Relaxed structures from a DFT study of interstitial S at the 1/2⟨111⟩ edge dislocation in Ta (Im-3m)

They can include metastable forms and reference structures, such as a clean host or a free molecule. Learned potentials proposed many of the starting structures, and made any amorphous part.

The defect in the dipole's cell (STa414), relaxed in PBEsol with the first 235 atoms held:
415
Lattice="32.7401 0 0 0.522 27.8847 -2.6796 0 0 8.0389" pbc="T T T"
Ta 11.855 17.828 -1.352
Ta 14.636 17.769 -1.359
Ta 6.124 22.392 -1.351
Ta 14.77 22.425 -1.352
Ta 9.01 22.459 -1.354
Ta 11.891 22.471 -1.352
Ta 6.016 26.922 -1.368
Ta 8.977 27.024 -1.365
Ta 6.289 17.736 -1.341
Ta 9.064 17.816 -1.35
Ta 11.919 27.045 -1.347
Ta 14.866 26.98 -1.337
Ta 6.184 5.792 -0.051
Ta 9.29 5.956 -0.074
Ta 5.526 10.532 -0.064
Ta 8.22 10.731 -0.057
Ta 18.372 1.148 -0.014
Ta 3.452 1.175 -0.011
Ta 6.456 1.334 -0.024
Ta 15.372 1.312 -0.002
Ta 9.433 1.44 -0.022
Ta 12.394 1.43 0
Ta 24.4 5.441 -0.013
Ta 27.278 5.415 -0.011
Ta 30.16 5.448 -0.01
Ta 0.31 5.53 -0.017
Ta 21.514 5.519 -0.007
Ta 3.221 5.647 -0.031
Ta 18.609 5.633 0.006
Ta 15.654 5.775 0.022
Ta 24.496 10.09 -0.008
Ta 27.282 10.057 -0.012
Ta 30.071 10.093 -0.016
Ta 21.73 10.191 0.004
Ta 32.836 10.195 -0.029
Ta 2.827 10.346 -0.049
Ta 18.999 10.337 0.022
Ta 16.301 10.52 0.037
Ta 13.612 10.721 0.035
Ta 10.917 10.816 -0.008
Ta 5.425 15.317 -0.012
Ta 16.416 15.313 -0.011
Ta 8.166 15.443 -0.017
Ta 13.68 15.44 -0.005
Ta 10.923 15.487 -0.01
Ta 8.097 20.133 -0.005
Ta 13.757 20.134 -0.019
Ta 10.927 20.164 -0.012
Ta 8.014 24.724 -0.022
Ta 13.852 24.733 -0.004
Ta 10.933 24.766 -0.014
Ta 12.561 5.95 0.053
Ta 7.46 8.271 1.176
Ta 10.058 8.4 1.231
Ta 20.44 3.291 1.316
Ta 2.375 3.358 1.334
Ta 17.459 3.445 1.331
Ta 5.379 3.523 1.317
Ta 14.437 3.62 1.349
Ta 8.407 3.675 1.308
Ta 11.422 3.705 1.332
Ta 26.337 7.727 1.329
Ta 29.168 7.74 1.324
Ta 23.509 7.775 1.338
Ta 31.992 7.807 1.313
Ta 2.052 7.918 1.29
Ta 4.8 8.064 1.252
Ta 18.179 12.797 1.345
Ta 4.556 12.866 1.307
Ta 7.261 13.045 1.297
Ta 10 13.134 1.318
Ta 15.557 17.735 1.316
Ta 7.211 17.77 1.335
Ta 9.994 17.827 1.328
Ta 12.784 17.816 1.326
Ta 7.087 22.419 1.327
Ta 15.732 22.398 1.326
Ta 9.971 22.469 1.326
Ta 12.85 22.462 1.329
Ta 15.854 26.941 1.343
Ta 7.006 26.964 1.311
Ta 9.959 27.041 1.319
Ta 12.899 27.032 1.338
Ta 20.7 7.869 1.353
Ta 17.931 8 1.388
Ta 15.235 8.176 1.435
Ta 15.479 12.982 1.357
Ta 12.756 13.113 1.352
Ta 12.629 8.385 1.503
Ta 4.202 5.692 2.644
Ta 7.202 5.856 2.614
Ta 10.363 5.958 2.646
Ta 1.011 10.242 2.645
Ta 3.728 10.404 2.624
Ta 6.424 10.602 2.617
Ta 9.121 10.777 2.63
Ta 4.454 1.229 2.664
Ta 16.371 1.258 2.674
Ta 7.45 1.376 2.654
Ta 13.385 1.398 2.68
Ta 10.42 1.453 2.664
Ta 25.359 5.426 2.667
Ta 28.238 5.42 2.67
Ta 22.477 5.488 2.669
Ta 31.122 5.47 2.668
Ta 1.277 5.566 2.659
Ta 19.581 5.592 2.681
Ta 16.645 5.724 2.694
Ta 13.601 5.907 2.734
Ta 25.423 10.071 2.669
Ta 28.213 10.061 2.667
Ta 30.996 10.12 2.661
Ta 22.649 10.151 2.679
Ta 19.905 10.285 2.695
Ta 17.199 10.456 2.713
Ta 14.51 10.66 2.716
Ta 11.815 10.803 2.696
Ta 17.322 15.259 2.665
Ta 6.336 15.366 2.664
Ta 14.595 15.405 2.675
Ta 9.084 15.467 2.664
Ta 11.843 15.481 2.672
Ta 6.216 20.083 2.682
Ta 9.04 20.15 2.671
Ta 14.699 20.112 2.657
Ta 11.871 20.161 2.666
Ta 6.058 24.664 2.655
Ta 8.988 24.746 2.66
Ta 14.828 24.707 2.678
Ta 11.906 24.763 2.67
Ta 8.321 8.349 3.827
Ta 5.696 8.124 3.917
Ta 0.395 3.265 4.02
Ta 3.371 3.411 4.008
Ta 18.457 3.39 4.005
Ta 6.389 3.582 3.99
Ta 15.448 3.561 4.022
Ta 9.412 3.696 3.997
Ta 12.428 3.689 4.02
Ta 27.281 7.724 4.008
Ta 0.189 7.84 3.988
Ta 21.633 7.833 4.026
Ta 24.45 7.754 4.015
Ta 30.111 7.757 4.001
Ta 2.975 7.963 3.957
Ta 10.906 8.393 4.021
Ta 2.755 12.745 3.994
Ta 19.079 12.739 4.021
Ta 5.456 12.93 3.983
Ta 16.379 12.921 4.033
Ta 8.17 13.087 3.979
Ta 10.92 13.139 4.009
Ta 13.668 13.081 4.038
Ta 16.476 17.695 3.991
Ta 8.136 17.797 4.011
Ta 10.925 17.831 4.008
Ta 13.711 17.797 4.004
Ta 8.049 22.442 4.005
Ta 13.809 22.446 4.009
Ta 10.931 22.473 4.006
Ta 5.021 26.875 3.994
Ta 16.845 26.896 4.022
Ta 7.993 26.998 3.992
Ta 10.939 27.048 4.005
Ta 13.882 27.01 4.021
Ta 18.849 7.953 4.055
Ta 16.126 8.109 4.093
Ta 13.497 8.335 4.184
Ta 17.372 1.202 5.349
Ta 5.456 1.284 5.339
Ta 8.444 1.413 5.335
Ta 26.318 5.417 5.347
Ta 29.198 5.43 5.35
Ta 23.439 5.462 5.347
Ta 32.085 5.498 5.346
Ta 2.246 5.605 5.333
Ta 5.189 5.74 5.317
Ta 8.249 5.922 5.276
Ta 26.352 10.06 5.348
Ta 29.143 10.073 5.346
Ta 31.918 10.155 5.336
Ta 1.921 10.292 5.318
Ta 4.627 10.466 5.299
Ta 7.32 10.672 5.3
Ta 10.018 10.806 5.327
Ta 7.25 15.409 5.342
Ta 10.004 15.482 5.346
Ta 12.814 20.15 5.343
Ta 15.638 20.085 5.333
Ta 9.983 20.16 5.349
Ta 7.038 24.697 5.336
Ta 9.961 24.76 5.342
Ta 11.407 1.449 5.353
Ta 14.378 1.357 5.36
Ta 20.549 5.554 5.356
Ta 17.63 5.677 5.368
Ta 14.644 5.837 5.394
Ta 11.507 5.959 5.377
Ta 23.571 10.117 5.355
Ta 20.815 10.236 5.369
Ta 18.097 10.394 5.388
Ta 15.404 10.589 5.397
Ta 12.712 10.77 5.39
Ta 4.518 15.263 5.351
Ta 15.508 15.362 5.352
Ta 12.762 15.465 5.354
Ta 7.156 20.11 5.358
Ta 15.805 24.675 5.359
Ta 12.879 24.753 5.352
Ta 9.189 8.391 6.52
Ta 3.892 8.011 6.624
Ta 6.586 8.191 6.572
Ta 1.382 3.31 6.697
Ta 19.451 3.338 6.679
Ta 4.373 3.466 6.682
Ta 16.456 3.501 6.696
Ta 7.401 3.637 6.664
Ta 10.419 3.708 6.684
Ta 13.432 3.663 6.708
Ta 25.393 7.737 6.691
Ta 28.225 7.728 6.686
Ta 22.569 7.802 6.701
Ta 31.052 7.78 6.677
Ta 1.123 7.877 6.66
Ta 19.771 7.909 6.722
Ta 19.98 12.682 6.695
Ta 3.656 12.804 6.67
Ta 17.279 12.858 6.708
Ta 6.357 12.991 6.659
Ta 14.575 13.037 6.719
Ta 9.083 13.117 6.666
Ta 11.839 13.132 6.7
Ta 17.023 8.051 6.76
Ta 14.357 8.252 6.83
Ta 11.758 8.401 6.805
Ta 22.775 17.269 -1.368
Ta 20.09 17.473 -1.374
Ta 17.383 17.644 -1.369
Ta 23.45 22.034 -1.357
Ta 20.527 22.213 -1.352
Ta 17.64 22.332 -1.357
Ta 26.809 26.401 -1.387
Ta 23.821 26.528 -1.358
Ta 29.756 26.463 -1.368
Ta 32.761 26.625 -1.369
Ta 3.034 26.785 -1.368
Ta 25.473 17.064 -1.327
Ta 28.184 17.113 -1.31
Ta 30.871 17.249 -1.304
Ta 0.827 17.421 -1.316
Ta 3.542 17.587 -1.333
Ta 30.186 22.009 -1.28
Ta 33.135 22.157 -1.327
Ta 3.266 22.283 -1.341
Ta 20.819 26.697 -1.347
Ta 17.83 26.852 -1.339
Ta 26.493 21.901 -1.149
Ta 24.65 19.502 -0.111
Ta 28.811 24.17 -0.078
Ta 27.264 0.818 -0.024
Ta 24.337 0.857 -0.034
Ta 30.202 0.886 -0.011
Ta 0.445 1.026 -0.007
Ta 21.371 0.992 -0.027
Ta 24.539 14.784 -0.014
Ta 27.292 14.751 0.01
Ta 30.026 14.822 0.023
Ta 21.822 14.949 -0.019
Ta 32.738 14.963 0.01
Ta 2.705 15.141 -0.005
Ta 19.121 15.136 -0.017
Ta 22.036 19.759 -0.05
Ta 32.516 19.764 0.031
Ta 2.514 19.907 0.015
Ta 19.331 19.921 -0.044
Ta 5.293 20.04 0.001
Ta 16.562 20.049 -0.028
Ta 25.742 24.216 0.018
Ta 22.706 24.337 -0.007
Ta 31.894 24.335 -0.047
Ta 2.156 24.505 -0.034
Ta 19.719 24.51 -0.003
Ta 5.098 24.633 -0.026
Ta 16.773 24.643 0
Ta 27.242 19.485 0.114
Ta 29.85 19.575 0.13
Ta 26.303 3.116 1.322
Ta 29.213 3.136 1.333
Ta 23.389 3.177 1.315
Ta 32.146 3.229 1.338
Ta 26.367 12.402 1.336
Ta 29.123 12.429 1.337
Ta 23.613 12.473 1.332
Ta 31.866 12.529 1.333
Ta 20.882 12.621 1.335
Ta 1.85 12.685 1.318
Ta 23.677 17.204 1.324
Ta 20.991 17.413 1.302
Ta 4.458 17.638 1.342
Ta 18.292 17.593 1.309
Ta 24.538 21.963 1.262
Ta 28.002 21.965 1.335
Ta 31.17 22.055 1.316
Ta 1.359 22.202 1.315
Ta 21.504 22.166 1.309
Ta 4.228 22.32 1.326
Ta 18.603 22.294 1.317
Ta 27.788 26.412 1.316
Ta 24.823 26.485 1.316
Ta 30.78 26.533 1.305
Ta 21.828 26.638 1.327
Ta 1.045 26.685 1.307
Ta 4.038 26.837 1.311
Ta 18.83 26.8 1.337
Ta 26.373 17.077 1.365
Ta 29.067 17.147 1.376
Ta 31.77 17.299 1.372
Ta 1.735 17.473 1.355
Ta 25.316 0.838 2.649
Ta 25.534 19.478 2.586
Ta 22.942 19.703 2.608
Ta 20.252 19.875 2.628
Ta 17.494 20.013 2.646
Ta 26.771 24.157 2.649
Ta 29.871 24.276 2.576
Ta 32.925 24.422 2.625
Ta 3.137 24.558 2.645
Ta 28.24 0.829 2.662
Ta 22.362 0.949 2.651
Ta 31.193 0.937 2.669
Ta 1.451 1.081 2.666
Ta 19.369 1.102 2.663
Ta 25.454 14.762 2.673
Ta 28.204 14.766 2.698
Ta 22.727 14.889 2.658
Ta 30.932 14.864 2.701
Ta 0.901 15.021 2.683
Ta 20.024 15.078 2.66
Ta 3.611 15.198 2.672
Ta 30.776 19.612 2.749
Ta 0.711 19.799 2.695
Ta 3.443 19.95 2.685
Ta 23.717 24.273 2.658
Ta 20.716 24.458 2.67
Ta 17.754 24.6 2.68
Ta 28.14 19.528 2.832
Ta 29.642 21.979 3.937
Ta 24.364 3.147 3.996
Ta 27.273 3.117 4.005
Ta 30.186 3.163 4.015
Ta 21.428 3.25 3.994
Ta 24.53 12.438 4.011
Ta 27.288 12.401 4.017
Ta 30.042 12.455 4.015
Ta 21.79 12.568 4.012
Ta 32.779 12.577 4.008
Ta 24.571 17.144 4.012
Ta 27.273 17.082 4.043
Ta 21.879 17.343 3.979
Ta 2.643 17.528 4.03
Ta 19.194 17.535 3.984
Ta 5.375 17.686 4.02
Ta 25.222 21.941 3.987
Ta 22.41 22.113 3.996
Ta 32.334 22.103 3.999
Ta 2.344 22.246 4.005
Ta 19.557 22.256 3.999
Ta 5.183 22.356 4.01
Ta 16.683 22.366 4.004
Ta 25.824 26.411 3.981
Ta 28.768 26.407 4.02
Ta 22.827 26.584 4
Ta 31.773 26.574 3.991
Ta 2.041 26.741 3.99
Ta 19.824 26.751 4.012
Ta 29.977 17.201 4.061
Ta 32.677 17.354 4.051
S 27.47 21.472 4.638
Ta 26.291 0.823 5.336
Ta 23.347 0.905 5.329
Ta 29.22 0.852 5.35
Ta 20.37 1.047 5.338
Ta 2.454 1.133 5.347
Ta 23.629 14.827 5.339
Ta 20.922 15.014 5.34
Ta 18.222 15.196 5.344
Ta 23.773 19.596 5.266
Ta 21.141 19.817 5.312
Ta 18.414 19.969 5.319
Ta 27.803 24.049 5.314
Ta 30.879 24.275 5.314
Ta 1.159 24.46 5.327
Ta 4.115 24.591 5.333
Ta 32.189 0.977 5.353
Ta 26.374 14.745 5.361
Ta 29.12 14.788 5.381
Ta 31.836 14.911 5.373
Ta 1.801 15.084 5.359
Ta 26.348 19.388 5.375
Ta 31.634 19.719 5.405
Ta 1.596 19.863 5.383
Ta 4.36 19.998 5.366
Ta 24.71 24.235 5.366
Ta 21.706 24.412 5.358
Ta 18.738 24.561 5.361
Ta 28.989 19.555 5.524
Ta 25.335 3.123 6.679
Ta 28.244 3.12 6.687
Ta 22.411 3.21 6.675
Ta 31.165 3.193 6.696
Ta 25.451 12.415 6.692
Ta 28.209 12.408 6.695
Ta 22.7 12.514 6.691
Ta 30.956 12.489 6.695
Ta 0.945 12.629 6.683

The defect in the dipole's cell (STa414), relaxed in PBEsol with the first 234 atoms held:
415
Lattice="32.7401 0 0 0.522 27.8847 -2.6796 0 0 8.0389" pbc="T T T"
Ta 17.391 17.65 -1.373
Ta 11.855 17.828 -1.352
Ta 14.636 17.769 -1.359
Ta 17.66 22.333 -1.36
Ta 14.77 22.425 -1.352
Ta 9.01 22.459 -1.354
Ta 11.891 22.471 -1.352
Ta 8.977 27.024 -1.365
Ta 9.064 17.816 -1.35
Ta 17.841 26.846 -1.341
Ta 11.919 27.045 -1.347
Ta 14.866 26.98 -1.337
Ta 6.184 5.792 -0.051
Ta 9.29 5.956 -0.074
Ta 5.526 10.532 -0.064
Ta 8.22 10.731 -0.057
Ta 18.372 1.148 -0.014
Ta 6.456 1.334 -0.024
Ta 15.372 1.312 -0.002
Ta 9.433 1.44 -0.022
Ta 12.394 1.43 0
Ta 24.4 5.441 -0.013
Ta 27.278 5.415 -0.011
Ta 30.16 5.448 -0.01
Ta 0.31 5.53 -0.017
Ta 21.514 5.519 -0.007
Ta 3.221 5.647 -0.031
Ta 18.609 5.633 0.006
Ta 15.654 5.775 0.022
Ta 24.496 10.09 -0.008
Ta 27.282 10.057 -0.012
Ta 30.071 10.093 -0.016
Ta 21.73 10.191 0.004
Ta 32.836 10.195 -0.029
Ta 2.827 10.346 -0.049
Ta 18.999 10.337 0.022
Ta 16.301 10.52 0.037
Ta 13.612 10.721 0.035
Ta 10.917 10.816 -0.008
Ta 19.126 15.146 -0.025
Ta 16.416 15.313 -0.011
Ta 8.166 15.443 -0.017
Ta 13.68 15.44 -0.005
Ta 10.923 15.487 -0.01
Ta 8.097 20.133 -0.005
Ta 13.757 20.134 -0.019
Ta 16.574 20.053 -0.031
Ta 10.927 20.164 -0.012
Ta 16.786 24.638 0.001
Ta 8.014 24.724 -0.022
Ta 13.852 24.733 -0.004
Ta 10.933 24.766 -0.014
Ta 12.561 5.95 0.053
Ta 7.46 8.271 1.176
Ta 10.058 8.4 1.231
Ta 20.44 3.291 1.316
Ta 2.375 3.358 1.334
Ta 17.459 3.445 1.331
Ta 5.379 3.523 1.317
Ta 14.437 3.62 1.349
Ta 8.407 3.675 1.308
Ta 11.422 3.705 1.332
Ta 26.337 7.727 1.329
Ta 29.168 7.74 1.324
Ta 23.509 7.775 1.338
Ta 31.992 7.807 1.313
Ta 2.052 7.918 1.29
Ta 4.8 8.064 1.252
Ta 20.884 12.626 1.33
Ta 18.179 12.797 1.345
Ta 4.556 12.866 1.307
Ta 7.261 13.045 1.297
Ta 10 13.134 1.318
Ta 18.301 17.601 1.3
Ta 15.557 17.735 1.316
Ta 9.994 17.827 1.328
Ta 12.784 17.816 1.326
Ta 15.732 22.398 1.326
Ta 9.971 22.469 1.326
Ta 12.85 22.462 1.329
Ta 18.84 26.792 1.334
Ta 15.854 26.941 1.343
Ta 7.006 26.964 1.311
Ta 9.959 27.041 1.319
Ta 12.899 27.032 1.338
Ta 20.7 7.869 1.353
Ta 17.931 8 1.388
Ta 15.235 8.176 1.435
Ta 15.479 12.982 1.357
Ta 12.756 13.113 1.352
Ta 12.629 8.385 1.503
Ta 4.202 5.692 2.644
Ta 7.202 5.856 2.614
Ta 10.363 5.958 2.646
Ta 1.011 10.242 2.645
Ta 3.728 10.404 2.624
Ta 6.424 10.602 2.617
Ta 9.121 10.777 2.63
Ta 17.507 20.017 2.642
Ta 19.371 1.094 2.661
Ta 16.371 1.258 2.674
Ta 7.45 1.376 2.654
Ta 13.385 1.398 2.68
Ta 10.42 1.453 2.664
Ta 25.359 5.426 2.667
Ta 28.238 5.42 2.67
Ta 22.477 5.488 2.669
Ta 31.122 5.47 2.668
Ta 1.277 5.566 2.659
Ta 19.581 5.592 2.681
Ta 16.645 5.724 2.694
Ta 13.601 5.907 2.734
Ta 25.423 10.071 2.669
Ta 28.213 10.061 2.667
Ta 30.996 10.12 2.661
Ta 22.649 10.151 2.679
Ta 19.905 10.285 2.695
Ta 17.199 10.456 2.713
Ta 14.51 10.66 2.716
Ta 11.815 10.803 2.696
Ta 17.322 15.259 2.665
Ta 6.336 15.366 2.664
Ta 14.595 15.405 2.675
Ta 9.084 15.467 2.664
Ta 11.843 15.481 2.672
Ta 9.04 20.15 2.671
Ta 14.699 20.112 2.657
Ta 11.871 20.161 2.666
Ta 17.771 24.595 2.679
Ta 8.988 24.746 2.66
Ta 14.828 24.707 2.678
Ta 11.906 24.763 2.67
Ta 8.321 8.349 3.827
Ta 5.696 8.124 3.917
Ta 21.424 3.248 3.995
Ta 3.371 3.411 4.008
Ta 18.457 3.39 4.005
Ta 6.389 3.582 3.99
Ta 15.448 3.561 4.022
Ta 9.412 3.696 3.997
Ta 12.428 3.689 4.02
Ta 27.281 7.724 4.008
Ta 0.189 7.84 3.988
Ta 21.633 7.833 4.026
Ta 24.45 7.754 4.015
Ta 30.111 7.757 4.001
Ta 2.975 7.963 3.957
Ta 10.906 8.393 4.021
Ta 21.789 12.573 4.006
Ta 19.079 12.739 4.021
Ta 5.456 12.93 3.983
Ta 16.379 12.921 4.033
Ta 8.17 13.087 3.979
Ta 10.92 13.139 4.009
Ta 13.668 13.081 4.038
Ta 16.476 17.695 3.991
Ta 8.136 17.797 4.011
Ta 10.925 17.831 4.008
Ta 13.711 17.797 4.004
Ta 8.049 22.442 4.005
Ta 13.809 22.446 4.009
Ta 16.695 22.367 4.003
Ta 10.931 22.473 4.006
Ta 16.845 26.896 4.022
Ta 7.993 26.998 3.992
Ta 10.939 27.048 4.005
Ta 13.882 27.01 4.021
Ta 18.849 7.953 4.055
Ta 16.126 8.109 4.093
Ta 13.497 8.335 4.184
Ta 17.372 1.202 5.349
Ta 5.456 1.284 5.339
Ta 8.444 1.413 5.335
Ta 26.318 5.417 5.347
Ta 29.198 5.43 5.35
Ta 23.439 5.462 5.347
Ta 32.085 5.498 5.346
Ta 2.246 5.605 5.333
Ta 5.189 5.74 5.317
Ta 8.249 5.922 5.276
Ta 26.352 10.06 5.348
Ta 29.143 10.073 5.346
Ta 31.918 10.155 5.336
Ta 1.921 10.292 5.318
Ta 4.627 10.466 5.299
Ta 7.32 10.672 5.3
Ta 10.018 10.806 5.327
Ta 18.225 15.203 5.339
Ta 7.25 15.409 5.342
Ta 10.004 15.482 5.346
Ta 12.814 20.15 5.343
Ta 15.638 20.085 5.333
Ta 9.983 20.16 5.349
Ta 9.961 24.76 5.342
Ta 11.407 1.449 5.353
Ta 14.378 1.357 5.36
Ta 20.549 5.554 5.356
Ta 17.63 5.677 5.368
Ta 14.644 5.837 5.394
Ta 11.507 5.959 5.377
Ta 23.571 10.117 5.355
Ta 20.815 10.236 5.369
Ta 18.097 10.394 5.388
Ta 15.404 10.589 5.397
Ta 12.712 10.77 5.39
Ta 15.508 15.362 5.352
Ta 12.762 15.465 5.354
Ta 15.805 24.675 5.359
Ta 12.879 24.753 5.352
Ta 9.189 8.391 6.52
Ta 3.892 8.011 6.624
Ta 6.586 8.191 6.572
Ta 22.405 3.211 6.675
Ta 19.451 3.338 6.679
Ta 4.373 3.466 6.682
Ta 16.456 3.501 6.696
Ta 7.401 3.637 6.664
Ta 10.419 3.708 6.684
Ta 13.432 3.663 6.708
Ta 25.393 7.737 6.691
Ta 28.225 7.728 6.686
Ta 22.569 7.802 6.701
Ta 31.052 7.78 6.677
Ta 1.123 7.877 6.66
Ta 19.771 7.909 6.722
Ta 19.98 12.682 6.695
Ta 17.279 12.858 6.708
Ta 6.357 12.991 6.659
Ta 14.575 13.037 6.719
Ta 9.083 13.117 6.666
Ta 11.839 13.132 6.7
Ta 17.023 8.051 6.76
Ta 14.357 8.252 6.83
Ta 11.758 8.401 6.805
Ta 25.49 17.129 -1.373
Ta 22.807 17.308 -1.39
Ta 20.115 17.487 -1.385
Ta 26.521 21.915 -1.447
Ta 23.446 22.08 -1.407
Ta 20.534 22.207 -1.377
Ta 3.271 22.292 -1.353
Ta 6.144 22.395 -1.352
Ta 26.807 26.432 -1.369
Ta 23.829 26.545 -1.359
Ta 32.752 26.609 -1.353
Ta 20.824 26.697 -1.35
Ta 3.032 26.782 -1.365
Ta 6.024 26.931 -1.371
Ta 28.195 17.076 -1.333
Ta 30.916 17.173 -1.341
Ta 0.866 17.404 -1.319
Ta 3.565 17.584 -1.332
Ta 6.3 17.73 -1.344
Ta 30.026 21.96 -1.297
Ta 33.097 22.15 -1.342
Ta 29.755 26.442 -1.345
Ta 27.377 19.474 -0.072
Ta 24.774 19.615 -0.129
Ta 22.098 19.779 -0.068
Ta 19.36 19.923 -0.053
Ta 27.276 0.824 -0.017
Ta 24.335 0.885 -0.025
Ta 30.208 0.877 -0.001
Ta 0.437 1.017 -0.002
Ta 21.363 1.004 -0.021
Ta 3.45 1.183 -0.016
Ta 27.283 14.741 -0.016
Ta 24.542 14.811 -0.036
Ta 30.037 14.78 0.007
Ta 32.759 14.945 0.006
Ta 21.832 14.973 -0.03
Ta 2.721 15.132 -0.005
Ta 5.432 15.31 -0.015
Ta 32.607 19.73 0.037
Ta 2.552 19.908 0.016
Ta 5.308 20.043 0.001
Ta 25.691 24.222 -0.031
Ta 28.735 24.162 -0.013
Ta 31.848 24.328 -0.037
Ta 22.694 24.367 -0.02
Ta 2.142 24.51 -0.03
Ta 19.722 24.507 -0.01
Ta 5.096 24.644 -0.029
Ta 30.003 19.411 0.088
Ta 26.31 3.121 1.324
Ta 29.219 3.137 1.333
Ta 23.387 3.183 1.317
Ta 32.145 3.224 1.339
Ta 26.361 12.403 1.324
Ta 29.123 12.412 1.329
Ta 23.61 12.485 1.322
Ta 31.872 12.514 1.327
Ta 1.854 12.68 1.317
Ta 26.405 17.094 1.304
Ta 23.7 17.243 1.285
Ta 21.009 17.427 1.289
Ta 4.474 17.638 1.344
Ta 7.219 17.765 1.334
Ta 26.989 21.935 1.314
Ta 24.265 22.022 1.305
Ta 1.439 22.203 1.336
Ta 21.464 22.169 1.312
Ta 4.245 22.334 1.331
Ta 18.603 22.288 1.316
Ta 7.1 22.421 1.329
Ta 27.782 26.404 1.304
Ta 24.8 26.517 1.324
Ta 30.747 26.485 1.344
Ta 1.022 26.674 1.322
Ta 21.813 26.657 1.328
Ta 4.032 26.841 1.313
Ta 29.102 17.069 1.353
Ta 31.811 17.262 1.367
Ta 1.767 17.465 1.363
Ta 31.437 22.048 1.353
S 29.237 21.295 1.552
Ta 25.548 19.479 2.522
Ta 25.448 14.769 2.646
Ta 22.731 14.909 2.647
Ta 22.95 19.709 2.614
Ta 20.261 19.872 2.623
Ta 29.816 24.196 2.645
Ta 28.251 0.831 2.671
Ta 25.316 0.856 2.655
Ta 31.191 0.913 2.682
Ta 22.358 0.959 2.652
Ta 1.442 1.072 2.674
Ta 4.455 1.236 2.661
Ta 28.203 14.736 2.672
Ta 30.946 14.831 2.69
Ta 0.914 15.014 2.681
Ta 20.028 15.084 2.652
Ta 3.617 15.197 2.672
Ta 28.125 19.416 2.744
Ta 0.723 19.812 2.725
Ta 3.448 19.965 2.701
Ta 6.231 20.08 2.681
Ta 26.713 24.22 2.702
Ta 23.673 24.328 2.68
Ta 32.886 24.39 2.666
Ta 20.705 24.47 2.676
Ta 3.125 24.556 2.659
Ta 6.069 24.673 2.655
Ta 30.788 19.597 2.789
Ta 27.279 3.116 4.007
Ta 24.364 3.156 3.999
Ta 30.191 3.157 4.016
Ta 0.389 3.264 4.02
Ta 24.524 12.445 4.002
Ta 27.282 12.396 4.007
Ta 30.041 12.44 4.01
Ta 32.782 12.569 4.005
Ta 2.756 12.739 3.992
Ta 27.29 17.036 4.014
Ta 30.002 17.149 4.033
Ta 24.59 17.169 3.979
Ta 21.904 17.362 3.971
Ta 32.695 17.35 4.047
Ta 2.654 17.535 4.037
Ta 19.208 17.542 3.979
Ta 5.379 17.689 4.02
Ta 25.488 21.928 3.962
Ta 22.461 22.124 3.997
Ta 19.561 22.249 3.996
Ta 2.305 22.252 4.032
Ta 5.182 22.365 4.017
Ta 28.771 26.41 4.007
Ta 25.793 26.474 4.008
Ta 31.739 26.545 4.016
Ta 22.81 26.599 4.009
Ta 2.017 26.727 4
Ta 19.821 26.751 4.015
Ta 5.025 26.885 3.991
Ta 29.022 21.929 4.064
Ta 32.134 22.102 4.061
Ta 26.456 19.437 5.231
Ta 26.297 0.833 5.337
Ta 23.346 0.917 5.331
Ta 2.446 1.128 5.35
Ta 20.365 1.053 5.339
Ta 26.364 14.748 5.336
Ta 23.634 14.856 5.325
Ta 20.927 15.025 5.33
Ta 4.524 15.255 5.347
Ta 23.865 19.655 5.271
Ta 21.182 19.825 5.299
Ta 18.429 19.967 5.319
Ta 24.715 24.232 5.33
Ta 30.809 24.215 5.33
Ta 1.131 24.439 5.344
Ta 21.691 24.409 5.346
Ta 4.118 24.597 5.335
Ta 7.05 24.703 5.336
Ta 29.227 0.85 5.354
Ta 32.182 0.963 5.361
Ta 29.12 14.763 5.359
Ta 31.854 14.889 5.365
Ta 1.819 15.074 5.358
Ta 31.647 19.693 5.429
Ta 1.611 19.868 5.389
Ta 4.375 20.005 5.369
Ta 7.169 20.108 5.356
Ta 27.778 24.146 5.37
Ta 18.733 24.556 5.354
Ta 29.033 19.496 5.479
Ta 25.337 3.136 6.68
Ta 28.248 3.122 6.689
Ta 31.166 3.188 6.697
Ta 1.377 3.311 6.697
Ta 25.441 12.422 6.683
Ta 28.201 12.4 6.688
Ta 22.697 12.527 6.683
Ta 30.957 12.475 6.688
Ta 0.95 12.621 6.68
Ta 3.659 12.799 6.668
